Calculated properties

GGA-PBE run on Cd₂AsCl (#156) finished: mean atomic volume = 31.1 A^3/atom
RPBE run on WMoS₄, free-standing 2D crystal finished: computed minimum direct band gap = 1.640 eV
rSCAN run on RhCo (#156), (0001) in-plane biaxial strain of +2.4%, no out-of-plane cell relaxation finished: electronic DOS in a window of about ±0.2 eV centered on the Fermi energy = 1.104 states/eV per atom, average Fermi velocity = 3.251 10⁵ m/s, spin polarization near the Fermi level = -26.02 %, max. atomic spin moment ms = 2.078 μ_B
PET-OMat-S (machine-learned potential) run on Ge₅C₃ (#215), -2% [001] uniaxial strain finished: mean atomic volume = 14.6 A^3/atom
PBE+U run on Cu₂NiF₅ (#15) finished: enthalpy of formation = -1.85 eV/atom
r²SCAN+rVV10 run on MoSeTe (P-6m2) finished: lowest zone-center optical phonon frequency (negative if imaginary) = 24.51 cm-1
PBE+U run on Ba₂FeReO₆ (#139) finished: max. atomic spin moment ms = 3.730 μ_B
r²SCAN run on In₅P₃As₂ (#8), +2.4% [010] uniaxial strain finished: cell parameter a = 14.01 Å, unit-cell parameter b = 4.336 Å, c-axis length = 10.32 Å, density = 5.009 g/cm³, average nearest-neighbor distance ⟨dNN⟩ = 2.577 Å, d_min(As–first shell) = 2.636 Å
SevenNet-l3i5 (machine-learned potential) run on Fe₅Co₂Pt₂Ni (#123), +2% [110] uniaxial strain (remark: doubtful: it relaxed to a cell whose proportions differ from the given one's by over 8%) finished: strain energy Es = 0.776 meV/atom, longitudinal stress in uniaxial tension (+) or compression (−) = 1.016 GPa
RPBE run on CaSO₄ (#216), +1% [111] uniaxial strain finished: strain energy Es = 0.277 meV/atom, longitudinal stress in uniaxial tension (+) or compression (−) = 0.266 GPa
MACE-MPA-0+D3(BJ) (machine-learned potential) run on YErV₂O₈ (#82) finished: shear modulus (VRH average) = 58.32 GPa, E_VRH = 154.4 GPa, stiffness matrix element C11 = 248.2 GPa, stiffness matrix element C12 = 116.5 GPa, stiffness matrix element C13 = 97.46 GPa, stiffness matrix element C33 = 204.3 GPa
LDA run on B₂NSb (#12) finished: electronic DOS in a window of about ±0.2 eV centered on the Fermi energy = 0.103 states/eV per atom